Calculations on BaZn(CO3)F2 (P6_3/m) with r²SCAN yield an rms displacement of Ba along c at 298 K of 0.091 Å, a root-mean-square displacement of barium perpendicular to the c axis at 298 K of 0.097 Å, an rms displacement of Zn along c at 298 K of 0.095 Å, a root-mean-square displacement of zinc perpendicular to the c axis at 298 K of 0.088 Å, an rms displacement of C along c at 298 K of 0.096 Å and a root-mean-square displacement of carbon perpendicular to the c axis at 298 K of 0.078 Å.

With r2SCAN+rVV10 and r2SCAN, we obtain for HfTe5 (hafnium pentatelluride) (Cm) a C11 of 55.2 GPa, a C12 of 17.0 GPa, a C13 of 3.8 GPa, a C22 of 88.2 GPa, a C23 of 9.1 GPa and a C33 of 29.9 GPa.

Calculations on NaSrBO3 (P21/c) with HSE yield a high-frequency dielectric constant ε∞ of 2.72, an optical refractive index of 1.65, an optical birefringence of 0.052, a normal-incidence reflectance below the band gap of 0.060 and a high-frequency polarizability α∞ of 6.35 Å³ per formula unit.

Calculations on Cs3BiO3 (P2_13) with r2SCAN+rVV10 and r2SCAN yield a longitudinal e_max of 0.10 C m⁻², a highest longitudinal piezoelectric charge constant d of 4.6 pC/N, a highest shear-mode piezoelectric charge coefficient of 8.0 pC/N, a magnitude of dh of 0.0 pC/N, a piezoelectric voltage constant g33 maximized over crystal orientation of 61.9 mV m/N and a maximum k_t² of 0.4 %.

With r²SCAN, we obtain for La4NS3Cl3 (P6_3mc) a frequency of the strongest IR mode of 180 cm⁻¹, an IIR of the strongest band of 2245 km/mol, a sum of IR intensities of 7044 km/mol and an ωLO,max of 505 cm⁻¹.

With GGA-PBEsol, we obtain for Mn2RuSn (I-4m2) a current-weighted carrier mean free path ℓ (300 K) of 11 nm and an absolute value of the transport spin polarization of 10 %.

Calculations on Sr2Zn2Sb2O (P6_3/mmc) (at 300 K) with r²SCAN yield a heat-carrier mean free path (median) of 16 nm, a κ-weighted median phonon speed of 1.8 km s⁻¹ and a median heat-carrier lifetime of 9.8 ps.

Calculations on SrLaAl3O7 (Cmm2) with r²SCAN yield a C11 of 207 GPa, a C12 of 71.9 GPa, a C13 of 66.5 GPa, a C22 of 241 GPa, a C23 of 80.2 GPa and a C33 of 191 GPa.

Calculations on GdCuOSe (P4/nmm) with r²SCAN yield an E_above_hull of 0.0 meV/atom, a cohesion energy of 5.47 eV/atom and a mass per unit volume of 7.85 g/cc.

With r²SCAN, we obtain for CaSbF5 (Cc) (remark: signs depend on the cell's orientation) a r42 of 2.89 pm/V, a r33 of 2.10 pm/V, a r62 of -1.45 pm/V, a r53 of -1.31 pm/V, a r23 of 0.91 pm/V and a r11 of -0.43 pm/V.

With r2SCAN with spin–orbit coupling, we obtain for conduction-band electrons in Na2ZnSi2O6 (Fdd2) a thermoelectric power at 900 K and a carrier density of 1e+18 cm⁻³ of -542 μV K⁻¹, a thermoelectric power at 900 K and a carrier density of 1e+19 cm⁻³ of -345 μV K⁻¹ and a thermoelectric power at 900 K and a carrier density of 1e+20 cm⁻³ of -162 μV K⁻¹.

With r2SCAN with spin–orbit coupling, we obtain for p-type carriers in SrGa2Te4 (I422) (remark: The undoped crystal's own electrons and holes change the coefficient by 10 μV/K or more up to 10¹⁸ per cm³ at 600 K and up to 10¹⁹ at 900 K, and the second set's often at heavier doping and lower temperature too. Those values, of which some even have their sign reversed, hang on the gap, and on giving electrons and holes the same relaxation time. r2SCAN usually makes a gap too narrow. HSE06 gives these bands a gap of 0.71 eV) a thermoelectric power at 600 K and a carrier density of 1e+18 cm⁻³ of 232 μV K⁻¹, a thermoelectric power at 600 K and a carrier density of 1e+19 cm⁻³ of 361 μV K⁻¹, a thermoelectric power at 600 K and a carrier density of 1e+20 cm⁻³ of 192 μV K⁻¹ and a thermoelectric power at 600 K and a carrier density of 1e+21 cm⁻³ of 87 μV K⁻¹.